DFT results

crystal & symmetry & system & functional & remark & result \\
\hline
ReTl2Cl6 & Fm-3m & cadmium-on-thallium substitution, 1-in-8 replacement & HSE & not the ground state; doubtful: it includes the strain energy of another functional's geometry & substitution energy 1.8 eV \\
Bi2Hg(10-10) & P-3m1 & 7.8 Å thin film & r2SCAN+D3(BJ)+SOC & doubtful & density of states within about 0.2 eV of the Fermi level 0.477 states/eV per atom \\
Ga2AlB5N8 & R3m & - & PET-MAD-S 1.6 (machine-learned potential) & - & elastic constant C44 140.9 GPa; Poisson's ratio (Hill average) 0.244; Vickers hardness (empirical estimate) 26.28 GPa \\
Sc4BBrCl4 & C2/m & - & PET-OMAD-S (machine-learned potential) & - & shear modulus (Hill average) 25.10 GPa; Young's modulus (Hill average) 59.77 GPa; Poisson's ratio (Hill average) 0.191; longitudinal speed of sound in a polycrystal 4.445 km/s; transverse speed of sound in a polycrystal 2.747 km/s; elastic Debye temperature 329.1 K \\
Zn6S5Te & R3 & phosphorus-on-sulfur substitution (site 3 of 3), 1-in-20 replacement & GGA-PBEsol & - & substitution energy 2.2 eV \\
Hf6ZrNbN8 & P3m1 & C substituting for N (site 7 of 8), 4.17% C & r²SCAN & - & lattice constant a 3.124 Å; lattice constant c 21.77 Å; mean distance from the doped site to its 6 nearest neighbours 2.266 Å; change in volume per atom 0.333 % \\
AlInLa & P31m & neutral interstitial aluminum, 27-atom supercell, referenced to the pure elements & PET-OMat-S (machine-learned potential) & doubtful: the cells may differ in a second way, such as a distortion that only some of them made, so their differences needn't come from the stated change & formation energy 0.6 eV \\
Ir3Mn(111) & Pm-3m & 4.4 Å thin film & BEEF-vdW & - & magnetic moment 0.9 μB/atom \\
Cr5W & C2/m & - & AM05 & doubtful: it includes the strain energy of another functional's geometry & formation energy 0.1 eV/atom \\
Ti4AgAl5 & P4/mmm & (110) surface, 6.0 Å film & PET-MAD-S 1.6 (machine-learned potential) & - & surface energy 1.7 J/m2 \\
Ga2ZrHf & I4_1md & - & GGA-PBEsol & - & elastic constant C33 286.5 GPa; elastic constant C44 66.77 GPa; Poisson's ratio (Hill average) 0.237; longitudinal speed of sound in a polycrystal 5.094 km/s; transverse speed of sound in a polycrystal 2.990 km/s; elastic Debye temperature 373.8 K \\
Gd2BiO2 & I4/mmm & - & r²SCAN & - & volume 21 Å³/atom \\
Al4In3P6As & Cm & lead-on-aluminum substitution (site 3 of 4), 1-in-12 replacement & MACE-MPA-0 (machine-learned potential) & - & substitution energy 1.9 eV \\
VAgSrTe3 & P2_1/m & - & r²SCAN & - & volume 28 Å³/atom \\
Ti2CSb(11-20) & R-3m & 8.0 Å thin film & HISS & doubtful: it includes the strain energy of another functional's geometry & surface energy 1.7 J/m2 \\
strontium selenite (SrSeO3) & P2_1/m & (100) surface plane, 8.4 Å thin film & HSE12 & - & electron affinity 0.7 eV \\